First-principles data

isolated neutral Te–Re atom pair, collision: head-on, energy: CM frame, electronic state: lowest found / scalar-relativistic LDA (remark: not checked against measurements; lacks spin-orbit coupling, which matters here) / r_min(E = 1 eV) 1.912 Å / r_min(E = 3 eV) 1.852 Å / r_min(E = 10 eV) 1.714 Å / r_min(E = 30 eV) 1.522 Å / r_min(E = 100 eV) 1.254 Å / r_min(E = 300 eV) 1.001 Å
SiMe3(NMe2) adsorbed on bare AlN(10-10), not dissociated, surface concentration 1.08E14 cm-2 / ωB97M-V//r²SCAN+rVV10 (remark: not checked against measurements; at best metastable, as a reacted form is lower in r2SCAN+rVV10) / electronic adsorption energy ΔE_ads, exothermic negative -2.06 eV
tetragonal WSi2 (I4/mmm, #139), free-standing (110) slab, 0.68 nm thick,, 3-atomic-layer slab, ordered Cl adsorption on the top side at a coverage of 5.6 × 10¹⁴ atoms/cm², conduction along [1-10] at 300 K / r²SCAN (remark: not checked against measurements; magnetic here, unlike the bulk, perhaps spuriously) / width-normalized ballistic conductance 4.55 G₀/nm / area-normalized ballistic conductance 0.517 ×10¹⁵ S/m² / ballistic conductance per unit area normalised by its bulk value 3.94 / conductivity relative to bulk at the same constant relaxation time 2.19 / relative contribution of the majority spin channel to the total ballistic conductance 51 % / ballistic conductance ratio G/G_clean (same crystallographic direction) 0.650
Ca-Ti co-doped wurtzite GaN with 16.7% Ca and 16.7% Ti on the cation sites, film orientation (0001), 0% biaxial strain, Ga32Ca8Ti8N48 simulation cell, one quasi-random structure / GGA-PBEsol (remark: the same calculation in r2SCAN+rVV10 missed its lab check) / ε∞,⊥ 6.60 / optical dielectric constant along the c-axis 6.78
TaC(100) surface without adsorbates, recoil ejection of C from the surface, outermost C atom with 5 C-Ta bonds to the surface, 9.255 eV recoil along the outward surface normal, 0.79 nm² cell, 0 K, single trajectory / r²SCAN molecular dynamics / normal component of the C kinetic energy after 51.16 fs 0.89 eV / normal component of the C kinetic energy after 66.25 fs 0.68 eV
Pt(111) with 0.9 O per nm² on its terrace, etch step *Pt + *O → PtO(g) (the Pt is an adatom, and takes O from the terrace), 1.07 nm² cell / rev-vdW-DF2//r²SCAN+rVV10 (remark: not checked against measurements; its electronic state is in doubt; the open-shell product is less sure; the product is barely a minimum) / desorption energy (E_des) of the gas-phase product 3.10 eV
the first transition state in the aqueous cleavage of the Si-C bond of Si(OH)3-CH2SiH3 (a cluster model of SiC or SiCO) by OH⁻, no further explicit waters, etchant at 1 mol/L, associative path; at this point: Si-O forms / B3LYP-D4/C-PCM / distance between the central Si and the leaving C 1.864 Å / magnitude of the imaginary vibrational frequency 204 cm-1 / interatomic distance r(Si-O) for the developing bond 2.399 Å / ∠(incoming group···central atom–leaving group) 87 °
the gas-phase dissociative ionization e⁻ + SiH3(nPr) → SiH2(nPr)⁺ + H + 2 e⁻ / B2GP-PLYP-D3(BJ)//ωB97X-D3(BJ) (remark: not checked against measurements) / thermochemical threshold at 0 K 10.75 eV
a-In-Ga-O (cation ratio In:Ga = 2:1), In atom (bonded to 5 O; 3.11 Å from the defect) at interstitial H (charge -1; as a hydroxyl; nearest metals Ga at 2.4 Å, In at 2.6 Å, In at 2.6 Å, Ga at 2.8 Å and In at 2.9 Å) / r²SCAN (remark: such values missed their lab check, which had only other elements; a learned potential made the glass; metals trap two of the electrons, and in HSE06 such forms are almost never as stable as charge +1) / ¹¹⁵In nuclear quadrupole coupling constant (C_Q) 111 MHz / quadrupolar asymmetry 0.81
surface step CH3C(CH2)CH3(ads) → CH3C(CH2)CH2(ads) + H(ads) on CsCl-structured RuSi(110) with mixed Ru/Si termination / optB88-vdW//rev-vdW-DF2 (remark: the same calculation in rev-vdW-DF2 missed its lab check) / energy barrier for the surface reaction from the adsorbed initial state 0.94 eV / apparent activation energy relative to the gas-phase reactant 0.12 eV
Si, As_i / r²SCAN with HSE06 band edges (remark: a lower state may be missing) / (+/0) CTL above the VBM 0.54 eV / (+/0) CTL below the CBM 0.61 eV / (0/−) CTL above the VBM 0.93 eV / (0/−) CTL below the CBM 0.21 eV
a-SiO2 (4.1 OH/nm²), etch step (*O)2Si(OH)2 + H2O(g) → (*O)Si(OH)3 + *OH (H2O breaking the Si-O back bond, with a neighbouring group of the surface as the proton's relay; once the site has reacted with 1 H2O), Si site, reactant r(Si-O) = 1.62, 1.63, 1.63, 1.64 Å, rupture of the 1.64 Å bond, A_cell = 1.45 nm² / HSE06-D3(BJ)//r²SCAN+rVV10 with a ωB97M-V cluster correction (remark: not checked against measurements; one patch of a glass that a learned potential made; one site of one small amorphous model; the surface is metastable, as it has a lower form) / adsorption energy E_ads before reaction (negative = exothermic) -0.73 eV / product energy minus the sum of the isolated reactant energies -0.20 eV
amorphous HfO2 bearing 6.7 OH per nm², with adsorbed NH, not dissociated, surface concentration 0.84E14 cm-2 / RPBE-D3//r²SCAN+rVV10 (remark: not checked against measurements; one small patch, and a learned potential made the glass; a bond of the surface opens) / electronic adsorption energy ΔE_ads, exothermic negative -1.99 eV
a-Ga-Zn-O (cation ratio Ga:Zn = 2:1), O atom (of a hydroxyl; neighbours Zn at 1.95 Å (which has 4 O), Zn at 2.04 Å (2 O), Zn at 2.08 Å (5 O); H at 0.995 Å; 0.99 Å from the defect) at interstitial H (charge -1; as a hydroxyl; nearest metals Zn at 2.4 Å, Zn at 2.5 Å, Zn at 2.6 Å, Zn at 2.8 Å and Ga at 2.8 Å) / r²SCAN ΔSCF (remark: a learned potential made the glass; metals trap two of the electrons, and in HSE06 such forms are almost never as stable as charge +1; includes a lasting rearrangement of the glass; without the cell's charged background, about 0.2 eV higher per unit of positive charge) / O 1s binding energy relative to the average for oxygen in the defect-free film 0.68 eV
gaseous RhI4, name: rhodium tetraiodide / binary-encounter-Bethe (BEB) theory on Hartree-Fock orbitals with an ωB97M-V threshold (remark: not checked against measurements; its ionization threshold is unsure; Hartree-Fock's electronic state may differ from DFT's) / total electron-impact ionization cross section at 10 eV 0.178 Å² / total electron-impact ionization cross section at 12 eV 2.18 Å² / total electron-impact ionization cross section at 15 eV 6.53 Å² / total electron-impact ionization cross section at 20 eV 12.5 Å² / total electron-impact ionization cross section at 30 eV 19.3 Å² / total electron-impact ionization cross section at 50 eV 23.5 Å²
zinc-blende GaAs (F-43m), Si on Ga's site next to a vacancy of As, net spin 0 μB at charge +2 and 1 μB at charge +1, in a metastable form at charge +2 / r²SCAN + one-dimensional multiphonon theory with HSE06 coupling (remark: one charge is never the lowest (negative U); the pair isn't bound at some charges; one vibration describes it poorly; other routes probably dominate; such values missed their lab check badly, and real capture can be far faster) / direct MPE electron capture cross section at 300 K (initial charge +2) 1.6e-16 cm²
amorphous In-Ga-Zn-O (In:Ga:Zn = 5:1:3), Ga atom (bonded to 4 O; 2.78 Å from the defect) at an O vacancy holding one H (charge +1; as H on metal; the missing O was bonded to 2 In, 1 Ga and 1 Zn; nearest metals In at 2.0 Å, In at 2.2 Å, Zn at 2.5 Å, Ga at 2.8 Å and Zn at 3.6 Å) / r²SCAN (remark: such values missed their lab check; a learned potential made the glass; the structure isn't a minimum in HSE06) / ⁷¹Ga quadrupolar coupling constant C_Q 17.8 MHz / quadrupolar asymmetry 0.68
reduced-density amorphous InGaZnO4 (ρ = 5.53 g cm⁻³), Ga atom (bonded to 4 O; 3.00 Å from the defect) at interstitial H (charge +1; as a hydroxyl; nearest metals In at 2.6 Å, Zn at 2.7 Å, In at 2.8 Å, Ga at 3.0 Å and In at 3.1 Å) / r²SCAN (remark: not checked against measurements; a learned potential made the glass; without the cell's charged background, about 0.2 eV higher per unit of positive charge; with the core hole its sign may differ) / initial-state Ga 1s core-level shift (CLS) from the mean Ga binding energy in the defect-free film 0.16 eV / initial-state contribution to the Ga 1s binding energy shift, referenced to the same atom with no defect present 0.05 eV
aqueous oxidation of the Si-Si bond of SiH(SiH3)2-SiH3 (a cluster model of silicon) by H2O2 with F⁻, 3 extra explicit H2O, preassociated etchant at 1 mol/L, multistep oxidation / ωB97M-V/SMD//B3LYP-D4 (remark: this method missed its lab check) / electronic energy of the pre-reaction complex with respect to the separated reactants -31.8 kJ/mol / electronic energy of the first transition structure (Si–O formation accompanied by 2 H transfers) measured from the reactants at infinite separation 33.4 kJ/mol / electronic energy of the intermediate relative to the separated reactants (with the bond whole) 21.5 kJ/mol / electronic energy of the second transition state relative to the separated reactants (Si-O forms, Si-Si breaks, O-O breaks and H transfer) 57.7 kJ/mol / E_elec(PC) rel. to isolated reactants -509.9 kJ/mol
HNMe2 adsorbed on W(110), with half a layer of O in threefold hollows (2×1), not dissociated, surface concentration 0.88E14 cm-2 / rev-vdW-DF2 / closest bonding distance of adsorbate N to surface W 2.38 Å
aluminum at the Σ11 (332)[1-10] symmetric tilt boundary of body-centered cubic Mo, replacing the least crowded molybdenum atom, one solute atom for every 0.93 nm² / r²SCAN (remark: this method missed its lab check) / segregation energy relative to a substitutional site in bulk Mo (negative = favorable segregation) 0.04 eV
gas-phase negative-ion formation process HBr + e⁻ → H⁻ + Br / B2GP-PLYP-D3(BJ)//ωB97X-D3(BJ) (remark: not checked against measurements) / thermochemical threshold at 0 K 3.05 eV
reaction Cu(acac)2* + H* → Cu(acac)* + Hacac* on Al-terminated θ-CuAl2(001), Hacac: acetylacetone (enol), acac: acetylacetonate / harmonic transition-state theory on r²SCAN+rVV10//rev-vdW-DF2 (remark: the same calculation in rev-vdW-DF2 missed its lab check on barriers; a bond is so stretched that an adsorbate may be little more than its pieces; the barrier may be far too high, as the path may not begin at the reactant's lowest pose) / log₁₀(k1/s⁻¹), forward step, per site with θ = 1 for each adsorbed reactant, T = 200 °C -7.4 / log₁₀(k1/s⁻¹), forward step, per site with θ = 1 for each adsorbed reactant, T = 300 °C -3.8 / log₁₀(k1/s⁻¹), forward step, per site with θ = 1 for each adsorbed reactant, T = 400 °C -1.2
InAs, B_In, charge-neutral / PBEsol (partly with r²SCAN force constants) + T-matrix and Boltzmann transport (remark: the same calculation in r2SCAN missed its lab check; the host's gap nearly or wholly closes in this functional) / lattice thermal conductivity at 300 K for a defect concentration of 1 × 10¹⁷ cm⁻³ 20.8 W/mK / κL at 300 K with 1 × 10¹⁸ defects/cm³ 20.6 W/mK / 300 K lattice thermal conductivity at a defect density of 1E19 cm-3 19.2 W/mK / phononic thermal conductivity at 300 K with 1 × 10²⁰ defects per cubic centimeter 13.2 W/mK / phonon heat conductivity for 1 × 10²¹ defects per cubic centimeter at 300 K 5.95 W/mK